Simulation summary

## GaBi25O39 in P1, Ga-site Si
HSE results
(+/−) transition level above the valence band: 3.16 eV
(+/−) transition level below the conduction band: 0.26 eV

## SnIn2O5 in Cmcm, vacancy on the In sublattice
r²SCAN with HSE06 band edges results
remark: further charges may be stable
(2−/3−) triple acceptor level above the valence band: 2.51 eV
(2−/3−) triple acceptor level below the conduction band: 0.41 eV

## Ag6Mo10O33 in P-1, Mo vacancy, site 2i at 0.18 -0.0 0.68
HSE results
remark: further charges may be stable
(+/−) transition level above the valence band: 0.41 eV
(+/−) transition level below the conduction band: 2.71 eV
(−/2−) double acceptor level above the valence band: 0.93 eV
(−/2−) double acceptor level below the conduction band: 2.18 eV
(2−/3−) triple acceptor level above the valence band: 2.27 eV
(2−/3−) triple acceptor level below the conduction band: 0.84 eV

## rock-salt MgSe in Fm-3m, Zn on Mg's site
r²SCAN with HSE06 band edges results
(+/0) donor level above the valence band: 0.07 eV
donor ionization energy (+/0): 2.58 eV

## Ga3Cu3SiSe8 in P-4, Cu-site Cr, site 1a at 0 0 0
r²SCAN with HSE06 band edges results
(+/0) donor level above the valence band: 0.93 eV
donor ionization energy (+/0): 1.05 eV

## ScOCl in Pmmn, vacancy on the O sublattice
DD-RSH-CAM results
(−/2−) double acceptor level above the valence band: 7.36 eV
(−/2−) double acceptor level below the conduction band: 0.48 eV

## ordered CuIn0.5Al0.5S2 in I-42m, vacancy on the Cu sublattice
HSE results
acceptor ionization energy (0/−): 0.14 eV
(0/−) acceptor level below the conduction band: 1.62 eV

## Ba2MgSi2O7 in P-421m, Li on Mg's site
r²SCAN with HSE06 band edges results
remark: further charges may be stable
acceptor ionization energy (0/−): 1.81 eV
(0/−) acceptor level below the conduction band: 4.46 eV